When a missing As atom near the Al$_{2}$O$_{3}$/In$_{0.5}$Ga$_{0.5}$As(001) interface, As-terminated on the In$_{0.5}$Ga$_{0.5}$As side (distance into In$_{0.5}$Ga$_{0.5}$As from interface 1 of 3.8 Å, interface 1 being the upper (001) face of In$_{0.5}$Ga$_{0.5}$As with As termination, against Al$_{2}$O$_{3}$, neighbours 2 Ga + 2 In) is calculated with HSE06 (remark: one site in one model; a metastable level; the defect moves or rebonds away from this site; includes a wider rearrangement of the stack; not converged with the cell's size; this method missed its lab check), the Fermi level position above the In$_{0.5}$Ga$_{0.5}$As VBM where the stable charge state changes between -2 and -3 is 0.31 eV, the (-2/-3) charge transition level below the CBM of In$_{0.5}$Ga$_{0.5}$As is 0.21 eV, the Fermi level above the amorphous Al$_{2}$O$_{3}$ VBM at which charge states -2 and -3 have equal formation energy is 4.38 eV and the E$_{C}$ − E$_{t}$ (-2/-3, a-Al$_{2}$O$_{3}$) is 1.06 eV.